Relaxed structures from a DFT study of these cases:
- a 2-atom Au cluster on monolayer MoTe2
- a single Au adatom on monolayer MoTe2
- a 3-atom Au cluster on monolayer MoTe2
- a 4-atom Au cluster on monolayer MoTe2
- a 5-atom Au cluster on monolayer MoTe2
- a 6-atom Au cluster on monolayer MoTe2

They can include metastable forms and reference structures, such as a clean host or a free molecule. Learned potentials proposed many of the starting structures, and made any amorphous part.

A slab (AuMo16Te32, net moment 1 μB), relaxed in r2SCAN+rVV10:
49
Lattice="14.1584 0 0 7.0792 12.2615 0 0 0 22.1" pbc="T T F"
Te 1.77 1.023 2.013
Te 5.312 1.021 1.995
Te 8.849 1.022 1.996
Te 12.387 1.02 1.994
Te 3.54 4.087 2.014
Te 7.078 4.086 1.994
Te 10.62 4.085 1.995
Te 14.159 4.087 2.015
Te 5.308 7.152 1.995
Te 8.85 7.153 2.004
Te 12.391 7.153 1.995
Te 15.929 7.155 1.995
Te 7.078 10.22 1.996
Te 10.62 10.22 1.995
Te 14.157 10.217 1.995
Te 17.699 10.217 1.996
Mo 10.62 0 3.789
Mo 1.77 3.065 3.806
Mo 5.323 3.056 3.794
Mo 8.848 3.068 3.79
Mo 12.375 3.054 3.794
Mo 7.074 6.127 3.792
Mo 10.625 6.127 3.793
Mo 14.161 6.147 3.795
Mo 17.696 6.146 3.795
Mo 5.311 9.195 3.79
Mo 8.849 9.203 3.793
Mo 12.385 9.195 3.79
Mo 15.927 9.196 3.79
Mo 10.632 12.256 3.795
Mo 14.159 12.26 3.789
Mo 21.224 12.257 3.795
Te 1.77 0.997 5.597
Te 5.319 1.016 5.593
Te 8.849 1.021 5.583
Te 12.379 1.016 5.594
Te 3.564 4.1 5.595
Te 7.087 4.088 5.59
Te 10.611 4.087 5.59
Te 14.135 4.1 5.594
Te 5.314 7.159 5.591
Te 8.849 7.153 5.582
Te 12.384 7.16 5.591
Te 15.929 7.164 5.594
Te 7.076 10.212 5.59
Te 10.622 10.212 5.59
Te 14.158 10.218 5.584
Te 17.698 10.218 5.584
Au 15.924 3.092 7.533

A slab (AuMo16Te32, net moment 1 μB), relaxed in r2SCAN+rVV10:
49
Lattice="14.1584 0 0 7.0792 12.2615 0 0 0 22.1" pbc="T T F"
Te 1.77 1.022 2.008
Te 5.317 1.017 2.009
Te 8.849 1.018 2.017
Te 12.381 1.017 2.009
Te 3.539 4.087 2.008
Te 7.072 4.087 1.983
Te 10.626 4.086 1.983
Te 14.159 4.087 2.008
Te 5.305 7.146 1.983
Te 12.393 7.147 1.983
Te 8.849 7.153 1.988
Te 15.928 7.162 2.009
Te 7.082 10.225 1.983
Te 10.616 10.225 1.983
Te 14.161 10.22 2.017
Te 17.695 10.22 2.017
Mo 7.08 -0.001 3.818
Mo 10.618 -0.001 3.818
Mo 1.77 3.065 3.8
Mo 5.316 3.063 3.797
Mo 8.849 3.093 3.773
Mo 12.383 3.062 3.797
Mo 7.073 6.127 3.778
Mo 10.626 6.127 3.778
Mo 14.158 6.137 3.797
Mo 17.699 6.137 3.797
Mo 5.333 9.182 3.773
Mo 8.849 9.204 3.778
Mo 12.365 9.183 3.773
Mo 15.928 9.197 3.818
Mo 10.624 12.258 3.797
Mo 21.232 12.258 3.797
Te 1.77 1.018 5.59
Te 5.305 1.025 5.603
Te 8.849 1.04 5.599
Te 12.393 1.024 5.603
Te 3.543 4.089 5.59
Te 7.082 4.097 5.583
Te 10.616 4.097 5.583
Te 14.155 4.089 5.59
Te 15.928 7.147 5.603
Te 5.319 7.15 5.583
Te 8.849 7.153 5.564
Te 12.379 7.15 5.583
Te 7.086 10.21 5.583
Te 10.612 10.211 5.583
Te 14.143 10.209 5.6
Te 17.714 10.209 5.6
Au 15.932 11.245 7.594

A slab (AuMo16Te32, net moment 1 μB), relaxed in PBEsol:
49
Lattice="13.9651 0 0 6.9826 12.0942 0 0 0 21.7983" pbc="T T F"
Te 1.745 1.008 1.947
Te 5.244 1.004 1.948
Te 12.212 1.003 1.948
Te 3.491 4.031 1.947
Te 6.975 4.031 1.922
Te 10.481 4.031 1.922
Te 13.965 4.031 1.947
Te 5.233 7.049 1.922
Te 12.224 7.049 1.922
Te 8.728 7.055 1.927
Te 15.711 7.064 1.948
Te 6.986 10.085 1.922
Te 10.471 10.085 1.922
Te 8.728 1.004 1.956
Te 13.968 10.08 1.956
Te 17.453 10.08 1.956
Mo 1.746 3.024 3.748
Mo 5.243 3.021 3.745
Mo 12.214 3.021 3.746
Mo 8.728 3.051 3.721
Mo 6.976 6.043 3.726
Mo 10.481 6.043 3.726
Mo 13.965 6.053 3.745
Mo 17.457 6.054 3.745
Mo 5.26 9.057 3.721
Mo 8.728 9.078 3.726
Mo 12.196 9.057 3.722
Mo 10.479 12.091 3.745
Mo 20.942 12.091 3.746
Mo 6.983 -0.001 3.766
Mo 10.473 -0.001 3.766
Mo 15.711 9.071 3.766
Te 1.746 1.004 5.547
Te 3.495 4.034 5.547
Te 6.986 4.041 5.54
Te 10.471 4.041 5.54
Te 13.962 4.034 5.547
Te 5.247 7.053 5.54
Te 8.728 7.055 5.522
Te 12.21 7.053 5.54
Te 6.989 10.071 5.54
Te 10.467 10.071 5.54
Te 5.232 1.011 5.561
Te 8.728 1.026 5.557
Te 12.224 1.011 5.561
Te 15.711 7.049 5.56
Te 13.95 10.069 5.557
Te 17.472 10.069 5.557
Au 15.715 11.091 7.524

A slab (AuMo16Te32, net moment 1 μB), relaxed in rev-vdW-DF2:
49
Lattice="14.1524 0 0 7.0762 12.2564 0 0 0 22.0907" pbc="T T F"
Te 1.769 1.02 1.991
Te 5.315 1.017 1.99
Te 8.845 1.019 1.999
Te 12.376 1.017 1.99
Te 3.539 4.086 1.991
Te 7.069 4.085 1.967
Te 10.621 4.085 1.967
Te 14.152 4.086 1.991
Te 5.303 7.144 1.967
Te 8.845 7.149 1.973
Te 12.387 7.144 1.967
Te 15.921 7.158 1.99
Te 7.079 10.22 1.967
Te 10.611 10.22 1.967
Te 14.155 10.215 1.999
Te 17.688 10.215 1.999
Mo 7.076 0 3.815
Mo 10.614 0 3.815
Mo 1.769 3.064 3.797
Mo 5.315 3.061 3.795
Mo 8.845 3.091 3.773
Mo 12.376 3.061 3.796
Mo 7.069 6.124 3.778
Mo 10.622 6.124 3.778
Mo 14.152 6.136 3.795
Mo 17.691 6.136 3.795
Mo 5.33 9.179 3.773
Mo 8.845 9.201 3.778
Mo 12.36 9.179 3.773
Mo 15.921 9.192 3.815
Mo 10.621 12.252 3.795
Mo 21.222 12.252 3.796
Te 1.769 1.017 5.602
Te 5.301 1.025 5.617
Te 8.845 1.037 5.609
Te 12.389 1.025 5.617
Te 3.542 4.088 5.602
Te 7.079 4.094 5.599
Te 10.611 4.094 5.599
Te 14.149 4.088 5.602
Te 5.316 7.148 5.599
Te 8.845 7.15 5.58
Te 12.374 7.148 5.599
Te 15.921 7.143 5.617
Te 7.082 10.207 5.599
Te 10.608 10.207 5.598
Te 14.139 10.206 5.609
Te 17.704 10.206 5.609
Au 15.923 11.237 7.677

A slab (Au2Mo16Te32), relaxed in r2SCAN+rVV10:
50
Lattice="14.1584 0 0 7.0792 12.2615 0 0 0 22.1" pbc="T T F"
Te 1.797 1.04 1.982
Te 5.329 1.023 2.013
Te 8.847 1.021 2.018
Te 12.388 1.02 1.992
Te 3.526 4.079 2.028
Te 7.067 4.081 1.993
Te 10.617 4.088 1.992
Te 14.15 4.083 2.048
Te 5.289 7.141 2.003
Te 15.914 7.144 2.029
Te 8.834 7.156 1.959
Te 12.418 7.167 1.982
Te 7.074 10.203 1.959
Te 10.63 10.224 1.99
Te 14.169 10.234 2.013
Te 17.687 10.211 1.993
Mo 10.623 6.174 3.74
Mo 7.119 12.243 3.74
Mo 3.547 0.005 3.79
Mo 7.084 0.003 3.823
Mo 1.765 3.042 3.827
Mo 5.312 3.064 3.809
Mo 8.839 3.078 3.792
Mo 12.367 3.053 3.812
Mo 7.081 6.127 3.78
Mo 14.136 6.138 3.829
Mo 17.687 6.124 3.815
Mo 8.842 9.192 3.761
Mo 12.397 9.2 3.79
Mo 15.929 9.199 3.809
Mo 19.465 9.199 3.78
Mo 17.704 12.247 3.792
Te 12.431 0.962 5.548
Te 10.588 4.154 5.548
Te 1.771 0.987 5.596
Te 5.303 1.02 5.605
Te 8.894 1.048 5.621
Te 3.542 4.08 5.609
Te 7.081 4.099 5.596
Te 14.129 4.069 5.638
Te 5.319 7.158 5.581
Te 8.852 7.162 5.56
Te 12.359 7.172 5.596
Te 15.924 7.158 5.609
Te 7.089 10.216 5.56
Te 10.61 10.213 5.568
Te 14.155 10.213 5.605
Te 17.709 10.213 5.596
Au 10.461 1.952 7.777
Au 12.686 3.237 7.823

A slab (Au2Mo16Te32), relaxed in r2SCAN+rVV10:
50
Lattice="14.1584 0 0 7.0792 12.2615 0 0 0 22.1" pbc="T T F"
Te 1.772 1.018 2.01
Te 5.315 1.019 2.047
Te 8.853 1.016 1.994
Te 12.392 1.016 1.997
Te 3.543 4.088 2.008
Te 7.069 4.099 1.985
Te 10.626 4.086 1.981
Te 14.169 4.081 2.007
Te 12.393 7.145 1.981
Te 5.302 7.161 2.007
Te 8.844 7.157 1.994
Te 15.934 7.15 1.995
Te 7.072 10.221 2.008
Te 10.605 10.222 1.985
Te 14.166 10.218 1.993
Te 17.696 10.219 2.004
Mo 10.625 0.001 3.795
Mo 14.157 0.004 3.803
Mo 1.782 3.059 3.806
Mo 5.322 3.101 3.81
Mo 8.842 3.082 3.764
Mo 12.387 3.06 3.79
Mo 7.077 6.133 3.791
Mo 10.621 6.129 3.777
Mo 14.162 6.134 3.79
Mo 17.694 6.13 3.8
Mo 8.849 9.197 3.793
Mo 12.372 9.193 3.764
Mo 15.93 9.188 3.793
Mo 19.46 9.202 3.803
Mo 10.597 12.234 3.812
Mo 14.19 12.242 3.81
Te 1.76 1.018 5.605
Te 5.304 1.027 5.564
Te 12.386 1.024 5.596
Te 8.878 1.054 5.579
Te 3.538 4.101 5.605
Te 7.099 4.102 5.597
Te 10.613 4.09 5.573
Te 14.155 4.088 5.584
Te 8.853 7.149 5.579
Te 5.309 7.156 5.593
Te 12.383 7.156 5.572
Te 15.926 7.151 5.596
Te 7.078 10.215 5.593
Te 10.619 10.193 5.598
Te 14.148 10.175 5.578
Te 17.68 10.225 5.612
Au 6.531 0.321 7.756
Au 15.743 11.348 8.325

A slab (Au2Mo16Te32), relaxed in r2SCAN+rVV10:
50
Lattice="14.1584 0 0 7.0792 12.2615 0 0 0 22.1" pbc="T T F"
Te 1.756 1.024 1.988
Te 5.31 1.022 2.019
Te 8.863 1.026 1.987
Te 12.389 1.022 2.003
Te 3.53 4.098 1.988
Te 7.089 4.098 1.988
Te 10.618 4.087 2.009
Te 14.159 4.087 2.01
Te 5.309 7.152 2.008
Te 8.849 7.152 2.003
Te 12.389 7.153 2.01
Te 15.928 7.152 2
Te 7.08 10.219 2.007
Te 10.614 10.204 1.987
Te 14.163 10.205 1.987
Te 17.697 10.218 2.008
Mo 10.617 0.007 3.798
Mo 14.159 0.007 3.798
Mo 1.78 3.059 3.795
Mo 5.31 3.113 3.781
Mo 8.839 3.059 3.796
Mo 12.388 3.061 3.8
Mo 7.084 6.126 3.799
Mo 10.615 6.132 3.8
Mo 14.163 6.133 3.8
Mo 17.691 6.128 3.798
Mo 5.31 9.197 3.798
Mo 8.855 9.194 3.798
Mo 12.389 9.209 3.796
Mo 15.921 9.192 3.797
Mo 10.578 12.238 3.781
Mo 14.2 12.238 3.78
Te 5.31 1.021 5.476
Te 1.769 1.019 5.599
Te 8.85 1.019 5.599
Te 12.388 1.02 5.596
Te 3.541 4.09 5.599
Te 7.078 4.089 5.6
Te 10.614 4.084 5.59
Te 14.164 4.085 5.589
Te 5.308 7.152 5.59
Te 8.848 7.153 5.597
Te 12.39 7.159 5.59
Te 15.929 7.154 5.598
Te 7.081 10.219 5.591
Te 10.616 10.219 5.599
Te 14.162 10.219 5.599
Te 17.696 10.218 5.589
Au 5.422 0.968 8.007
Au 5.56 0.878 10.487

A slab (Au2Mo16Te32), relaxed in r2SCAN+rVV10:
50
Lattice="14.1584 0 0 7.0792 12.2615 0 0 0 22.1" pbc="T T F"
Te 1.77 1.022 2.008
Te 5.308 1.022 2.001
Te 8.849 1.022 2.005
Te 12.389 1.022 2.002
Te 3.545 4.077 1.992
Te 7.079 4.087 2.007
Te 10.619 4.088 2.006
Te 14.154 4.075 1.99
Te 5.322 7.155 1.992
Te 8.849 7.153 2.004
Te 12.376 7.156 1.989
Te 15.93 7.15 2.02
Te 7.079 10.218 2.008
Te 10.619 10.218 2.009
Te 14.148 10.228 1.986
Te 17.708 10.228 1.987
Mo 3.543 0.002 3.799
Mo 14.155 0.002 3.8
Mo 5.306 3.062 3.798
Mo 8.85 3.066 3.798
Mo 12.392 3.063 3.797
Mo 15.928 3.075 3.796
Mo 3.578 6.11 3.788
Mo 7.079 6.135 3.799
Mo 10.62 6.136 3.797
Mo 14.12 6.11 3.783
Mo 8.848 9.193 3.8
Mo 12.397 9.192 3.796
Mo 15.927 9.24 3.777
Mo 19.46 9.192 3.796
Mo 14.153 12.258 3.794
Mo 17.702 12.258 3.796
Te 15.924 7.157 5.482
Te 1.77 1.026 5.59
Te 5.312 1.02 5.595
Te 8.848 1.019 5.589
Te 12.386 1.022 5.595
Te 3.543 4.082 5.598
Te 7.079 4.086 5.592
Te 10.62 4.088 5.591
Te 14.155 4.086 5.597
Te 5.315 7.153 5.599
Te 8.85 7.152 5.596
Te 12.387 7.152 5.598
Te 7.075 10.217 5.591
Te 10.623 10.216 5.591
Te 14.161 10.221 5.597
Te 17.694 10.22 5.596
Au 15.683 7.505 7.984
Au 15.343 8.006 10.397

A slab (Au2Mo16Te32), relaxed in PBEsol:
50
Lattice="13.9651 0 0 6.9826 12.0942 0 0 0 21.7983" pbc="T T F"
Te 1.769 1.024 1.92
Te 5.253 1.009 1.949
Te 12.218 1.013 1.936
Te 6.973 4.024 1.932
Te 10.478 4.028 1.936
Te 5.22 7.045 1.941
Te 8.715 7.055 1.899
Te 12.245 7.067 1.92
Te 6.976 10.067 1.899
Te 10.485 10.085 1.927
Te 13.974 10.092 1.949
Te 17.445 10.074 1.932
Te 8.73 1.009 1.958
Te 3.478 4.024 1.965
Te 13.954 4.024 1.987
Te 15.698 7.047 1.965
Mo 3.497 0.005 3.737
Mo 8.719 3.037 3.742
Mo 6.985 6.042 3.728
Mo 10.479 6.088 3.693
Mo 8.721 9.066 3.707
Mo 12.226 9.073 3.737
Mo 19.199 9.075 3.728
Mo 7.02 12.078 3.693
Mo 17.464 12.08 3.742
Mo 6.985 0.002 3.765
Mo 1.742 2.999 3.774
Mo 5.24 3.022 3.754
Mo 12.199 3.012 3.771
Mo 17.447 6.042 3.761
Mo 13.942 6.057 3.772
Mo 15.711 9.074 3.755
Te 12.26 0.949 5.52
Te 10.443 4.096 5.52
Te 5.247 7.061 5.537
Te 8.732 7.066 5.518
Te 6.994 10.076 5.518
Te 10.464 10.073 5.524
Te 1.748 0.973 5.554
Te 5.23 1.005 5.558
Te 8.766 1.03 5.575
Te 3.495 4.025 5.563
Te 6.982 4.043 5.552
Te 13.946 4.021 5.593
Te 12.191 7.074 5.554
Te 15.707 7.061 5.563
Te 13.959 10.075 5.558
Te 17.466 10.072 5.552
Au 10.308 1.92 7.702
Au 12.533 3.204 7.756

A slab (Au2Mo16Te32), relaxed in rev-vdW-DF2:
50
Lattice="14.1524 0 0 7.0762 12.2564 0 0 0 22.0907" pbc="T T F"
Te 8.831 7.151 1.945
Te 7.071 10.2 1.945
Te 1.794 1.036 1.964
Te 5.323 1.023 1.994
Te 8.846 1.022 2.001
Te 12.383 1.021 1.977
Te 3.526 4.077 2.009
Te 7.065 4.08 1.975
Te 10.614 4.086 1.977
Te 14.143 4.08 2.03
Te 5.289 7.139 1.988
Te 15.909 7.143 2.009
Te 12.409 7.164 1.963
Te 10.626 10.22 1.976
Te 14.162 10.226 1.994
Te 17.68 10.207 1.975
Mo 10.62 6.17 3.743
Mo 7.116 12.241 3.742
Mo 3.543 0.007 3.79
Mo 7.078 0.001 3.815
Mo 1.767 3.038 3.822
Mo 5.312 3.064 3.806
Mo 8.835 3.079 3.79
Mo 12.36 3.051 3.814
Mo 7.079 6.122 3.78
Mo 14.128 6.14 3.822
Mo 17.679 6.122 3.812
Mo 8.838 9.188 3.761
Mo 12.392 9.193 3.79
Mo 15.923 9.197 3.806
Mo 19.455 9.198 3.78
Mo 17.698 12.24 3.79
Te 1.77 0.989 5.612
Te 5.303 1.019 5.616
Te 8.887 1.045 5.629
Te 12.422 0.965 5.568
Te 3.54 4.078 5.621
Te 7.078 4.096 5.611
Te 10.584 4.147 5.568
Te 14.127 4.071 5.645
Te 5.316 7.154 5.594
Te 8.849 7.159 5.576
Te 12.356 7.167 5.612
Te 15.916 7.155 5.62
Te 7.086 10.213 5.576
Te 10.605 10.209 5.582
Te 14.149 10.212 5.616
Te 17.701 10.21 5.611
Au 10.471 1.96 7.825
Au 12.723 3.26 7.898

A slab (Au2Mo16Te32), relaxed in PBEsol:
50
Lattice="13.9651 0 0 6.9826 12.0942 0 0 0 21.7983" pbc="T T F"
Te 1.734 1.01 1.928
Te 8.74 1.011 1.926
Te 12.22 1.008 1.939
Te 3.484 4.04 1.929
Te 6.99 4.04 1.928
Te 10.472 4.03 1.948
Te 13.967 4.03 1.948
Te 5.237 7.053 1.945
Te 8.729 7.055 1.939
Te 12.22 7.057 1.948
Te 15.711 7.054 1.939
Te 6.984 10.079 1.945
Te 10.47 10.067 1.928
Te 13.969 10.066 1.926
Te 17.455 10.079 1.945
Te 5.237 1.008 1.97
Mo 10.474 0.008 3.743
Mo 13.965 0.007 3.744
Mo 1.757 3.017 3.745
Mo 8.717 3.017 3.745
Mo 12.219 3.018 3.746
Mo 5.238 3.073 3.737
Mo 6.989 6.043 3.744
Mo 10.469 6.049 3.747
Mo 13.97 6.05 3.746
Mo 17.45 6.044 3.744
Mo 5.237 9.071 3.744
Mo 8.735 9.067 3.744
Mo 12.22 9.084 3.745
Mo 15.704 9.067 3.743
Mo 10.431 12.069 3.736
Mo 14.009 12.069 3.733
Te 5.239 1.006 5.439
Te 10.47 4.029 5.545
Te 13.969 4.029 5.545
Te 5.237 7.054 5.545
Te 12.22 7.059 5.545
Te 6.983 10.079 5.545
Te 17.455 10.079 5.544
Te 1.739 1.006 5.558
Te 8.733 1.006 5.558
Te 12.219 1.006 5.552
Te 3.489 4.038 5.558
Te 6.985 4.038 5.559
Te 8.727 7.056 5.553
Te 15.712 7.056 5.553
Te 10.47 10.074 5.559
Te 13.97 10.075 5.558
Au 5.352 0.951 7.96
Au 5.484 0.864 10.443

A slab (Au2Mo16Te32), relaxed in rev-vdW-DF2:
50
Lattice="14.1524 0 0 7.0762 12.2564 0 0 0 22.0907" pbc="T T F"
Te 1.756 1.024 1.971
Te 5.307 1.022 2.011
Te 8.858 1.024 1.97
Te 12.383 1.022 1.983
Te 3.53 4.095 1.972
Te 7.084 4.095 1.972
Te 10.613 4.085 1.993
Te 14.154 4.085 1.993
Te 5.307 7.148 1.99
Te 8.846 7.149 1.983
Te 15.921 7.149 1.983
Te 12.383 7.151 1.993
Te 7.077 10.214 1.99
Te 10.61 10.201 1.971
Te 14.156 10.202 1.971
Te 17.69 10.214 1.989
Mo 10.614 0.008 3.794
Mo 14.152 0.007 3.795
Mo 1.781 3.057 3.795
Mo 5.308 3.115 3.784
Mo 8.834 3.057 3.794
Mo 12.383 3.059 3.797
Mo 7.083 6.125 3.795
Mo 10.61 6.131 3.797
Mo 14.158 6.131 3.797
Mo 17.684 6.125 3.795
Mo 5.307 9.192 3.795
Mo 8.852 9.188 3.795
Mo 12.383 9.206 3.794
Mo 15.915 9.188 3.794
Mo 10.57 12.23 3.783
Mo 14.197 12.231 3.783
Te 5.307 1.02 5.491
Te 1.764 1.019 5.614
Te 8.851 1.019 5.614
Te 12.383 1.02 5.61
Te 3.537 4.092 5.614
Te 7.078 4.091 5.615
Te 10.61 4.083 5.603
Te 14.157 4.083 5.602
Te 5.307 7.149 5.602
Te 8.845 7.15 5.61
Te 12.384 7.155 5.602
Te 15.922 7.151 5.61
Te 7.077 10.214 5.602
Te 10.61 10.21 5.614
Te 14.157 10.21 5.614
Te 17.689 10.214 5.601
Au 5.42 0.967 8.049
Au 5.552 0.879 10.561

A slab (Au3Mo16Te32, net moment 1 μB), relaxed in r2SCAN+rVV10:
51
Lattice="14.1584 0 0 7.0792 12.2615 0 0 0 22.1" pbc="T T F"
Te 1.761 1.02 2.009
Te 5.313 1.019 1.996
Te 8.856 1.022 2.019
Te 12.396 1.026 2.021
Te 3.531 4.082 1.993
Te 7.078 4.087 1.999
Te 10.618 4.063 2.003
Te 14.152 4.081 2.009
Te 5.308 7.151 2
Te 8.848 7.152 1.984
Te 12.408 7.159 1.971
Te 15.927 7.157 1.996
Te 7.058 10.23 2.003
Te 10.633 10.232 1.971
Te 14.167 10.223 2.003
Te 17.702 10.224 2.019
Mo 7.077 0.003 3.8
Mo 10.627 0.005 3.818
Mo 14.157 0.003 3.813
Mo 1.77 3.066 3.799
Mo 5.303 3.061 3.785
Mo 8.833 3.073 3.809
Mo 12.391 3.062 3.813
Mo 7.074 6.128 3.797
Mo 10.644 6.126 3.751
Mo 14.156 6.135 3.789
Mo 17.691 6.127 3.785
Mo 5.309 9.178 3.809
Mo 8.857 9.22 3.752
Mo 12.385 9.194 3.78
Mo 15.93 9.193 3.8
Mo 10.622 12.257 3.79
Te 8.876 7.168 5.535
Te 1.784 1.025 5.595
Te 5.304 1.023 5.59
Te 8.842 1.025 5.603
Te 12.394 1.025 5.614
Te 3.541 4.088 5.586
Te 7.059 4.089 5.601
Te 10.586 4.127 5.588
Te 14.168 4.098 5.595
Te 5.301 7.134 5.601
Te 15.927 7.148 5.59
Te 12.383 7.154 5.578
Te 7.097 10.169 5.589
Te 10.617 10.212 5.579
Te 14.15 10.213 5.585
Te 17.697 10.21 5.603
Au 9.351 5.15 7.749
Au 7.366 8.585 7.749
Au 7.953 6.633 9.325

A slab (Au3Mo16Te32, net moment 1 μB), relaxed in r2SCAN+rVV10:
51
Lattice="14.1584 0 0 7.0792 12.2615 0 0 0 22.1" pbc="T T F"
Te 1.763 1.014 2.003
Te 5.317 1.014 2.005
Te 8.847 1.028 2.003
Te 12.391 1.024 2
Te 3.539 4.078 2.028
Te 7.082 4.083 1.985
Te 10.618 4.089 1.998
Te 14.153 4.082 1.987
Te 5.318 7.163 1.988
Te 8.852 7.158 1.994
Te 12.386 7.158 1.994
Te 15.92 7.163 1.988
Te 7.079 10.221 2.001
Te 10.62 10.223 2.012
Te 14.16 10.221 2.001
Te 17.697 10.223 2.009
Mo 3.538 0.012 3.803
Mo 10.619 0.02 3.787
Mo 5.347 3.05 3.8
Mo 15.89 3.047 3.801
Mo 8.843 3.075 3.792
Mo 12.391 3.071 3.792
Mo 7.085 6.121 3.78
Mo 10.619 6.135 3.789
Mo 14.152 6.122 3.78
Mo 17.698 6.166 3.781
Mo 5.313 9.193 3.795
Mo 8.844 9.196 3.797
Mo 12.397 9.194 3.798
Mo 15.923 9.193 3.796
Mo 7.077 12.256 3.803
Mo 14.162 12.253 3.805
Te 3.54 4.092 5.51
Te 1.76 1.01 5.605
Te 5.319 1.011 5.603
Te 8.851 1.033 5.591
Te 12.388 1.03 5.592
Te 7.092 4.096 5.601
Te 10.618 4.093 5.584
Te 14.143 4.095 5.598
Te 8.848 7.149 5.585
Te 12.39 7.148 5.586
Te 5.322 7.15 5.59
Te 15.916 7.15 5.591
Te 7.075 10.211 5.599
Te 10.62 10.217 5.588
Te 14.164 10.21 5.602
Te 17.699 10.19 5.598
Au 17.681 8.641 7.779
Au 3.557 5.128 7.869
Au 17.707 6.896 9.692

A slab (Au3Mo16Te32, net moment 1 μB), relaxed in r2SCAN+rVV10:
51
Lattice="14.1584 0 0 7.0792 12.2615 0 0 0 22.1" pbc="T T F"
Te 1.775 1.015 2.005
Te 5.305 1.02 2.011
Te 8.841 1.026 2.034
Te 12.411 1.022 1.984
Te 3.55 4.08 2.018
Te 7.078 4.092 2.011
Te 10.61 4.097 1.98
Te 14.168 4.089 1.981
Te 15.932 7.143 1.981
Te 5.318 7.151 2.004
Te 8.843 7.152 2.004
Te 12.383 7.155 1.995
Te 7.082 10.216 2.008
Te 10.617 10.224 2.004
Te 14.146 10.221 1.98
Te 17.709 10.199 1.984
Mo 3.537 0.006 3.811
Mo 5.326 3.055 3.813
Mo 8.86 3.106 3.809
Mo 12.384 3.088 3.764
Mo 15.92 3.058 3.795
Mo 7.072 6.13 3.81
Mo 10.618 6.124 3.79
Mo 14.163 6.128 3.779
Mo 17.7 6.141 3.795
Mo 5.314 9.194 3.802
Mo 8.856 9.192 3.784
Mo 12.394 9.2 3.79
Mo 15.907 9.188 3.764
Mo 14.129 12.232 3.81
Mo 17.735 12.24 3.773
Mo 7.083 12.259 3.803
Te 8.87 1.011 5.515
Te 1.764 1.023 5.603
Te 5.3 1.016 5.614
Te 12.399 1.044 5.57
Te 3.535 4.09 5.585
Te 7.08 4.098 5.613
Te 10.639 4.1 5.598
Te 14.152 4.093 5.579
Te 5.305 7.157 5.603
Te 8.853 7.157 5.592
Te 12.393 7.15 5.576
Te 15.92 7.155 5.579
Te 10.618 10.212 5.592
Te 14.157 10.193 5.597
Te 17.685 10.198 5.571
Te 7.029 10.246 5.656
Au 19.589 11.166 7.709
Au 9.824 0.467 7.846
Au 18.273 11.947 9.839

A slab (Au3Mo16Te32, net moment 1 μB), relaxed in r2SCAN+rVV10:
51
Lattice="14.1584 0 0 7.0792 12.2615 0 0 0 22.1" pbc="T T F"
Te 1.774 1.02 2.01
Te 5.304 1.016 2.005
Te 8.827 1.023 1.986
Te 12.396 1.026 2.035
Te 3.529 4.081 2.018
Te 7.069 4.089 1.981
Te 10.629 4.097 1.98
Te 14.158 4.092 2.011
Te 5.306 7.143 1.982
Te 8.854 7.155 1.993
Te 12.395 7.153 2.005
Te 15.92 7.151 2.005
Te 7.092 10.221 1.98
Te 10.622 10.223 2.005
Te 14.155 10.216 2.007
Te 17.688 10.198 1.983
Mo 3.543 0.007 3.81
Mo 5.318 3.058 3.795
Mo 8.853 3.09 3.763
Mo 12.377 3.106 3.811
Mo 15.911 3.055 3.812
Mo 7.076 6.128 3.779
Mo 10.619 6.125 3.79
Mo 14.165 6.13 3.81
Mo 17.695 6.141 3.795
Mo 5.33 9.19 3.763
Mo 8.843 9.198 3.789
Mo 12.384 9.193 3.786
Mo 15.925 9.195 3.802
Mo 7.11 12.232 3.81
Mo 17.66 12.237 3.773
Mo 14.154 12.258 3.803
Te 12.368 1.008 5.514
Te 1.779 1.016 5.613
Te 5.315 1.023 5.603
Te 8.838 1.044 5.572
Te 3.543 4.089 5.585
Te 7.086 4.093 5.579
Te 10.597 4.101 5.598
Te 14.158 4.098 5.613
Te 5.318 7.155 5.577
Te 8.845 7.15 5.576
Te 12.384 7.156 5.592
Te 15.933 7.157 5.603
Te 7.081 10.193 5.597
Te 10.619 10.212 5.591
Te 17.712 10.198 5.572
Te 14.209 10.247 5.655
Au 15.817 11.18 7.699
Au 11.425 0.46 7.848
Au 17.141 11.925 9.84

A slab (Au3Mo16Te32, net moment 1 μB), relaxed in r2SCAN+rVV10:
51
Lattice="14.1584 0 0 7.0792 12.2615 0 0 0 22.1" pbc="T T F"
Te 1.772 1.025 2
Te 5.304 1.028 1.984
Te 8.851 1.029 1.99
Te 12.389 1.025 2.011
Te 3.539 4.082 1.996
Te 7.078 4.081 1.996
Te 10.619 4.092 1.998
Te 14.158 4.093 2.005
Te 8.849 7.143 1.989
Te 15.927 7.138 1.986
Te 5.308 7.151 1.996
Te 12.39 7.156 2.013
Te 7.073 10.22 1.978
Te 10.625 10.218 2.036
Te 17.707 10.22 1.975
Te 14.15 10.216 2.052
Mo 3.549 0.035 3.804
Mo 7.074 0.059 3.796
Mo 1.77 3.066 3.795
Mo 5.307 3.061 3.792
Mo 8.853 3.064 3.791
Mo 12.386 3.077 3.798
Mo 3.536 6.124 3.788
Mo 7.079 6.124 3.786
Mo 10.613 6.128 3.794
Mo 14.166 6.134 3.802
Mo 8.807 9.18 3.779
Mo 12.373 9.164 3.845
Mo 15.987 9.166 3.78
Mo 19.467 9.21 3.782
Mo 7.088 12.25 3.793
Mo 17.686 12.25 3.79
Te 14.227 10.245 5.522
Te 1.763 1.032 5.596
Te 5.31 1.042 5.617
Te 8.858 1.036 5.596
Te 12.387 1.019 5.578
Te 3.543 4.088 5.588
Te 7.077 4.087 5.583
Te 10.612 4.085 5.598
Te 14.163 4.084 5.599
Te 8.832 7.145 5.595
Te 12.385 7.098 5.608
Te 15.948 7.145 5.603
Te 5.309 7.154 5.572
Te 7.064 10.213 5.593
Te 10.553 10.237 5.558
Te 17.715 10.214 5.593
Au 13.697 9.968 8.064
Au 11.078 10.008 8.161
Au 12.409 7.635 8.313
